Computed values

MoRu₄Al₃ (I4/mmm), neutral ruthenium-on-molybdenum antisite, 32-atom cell, chemical potentials of the pure elements
functional: PET-OMAD-S (machine-learned potential)
defect formation energy: 1.4 eV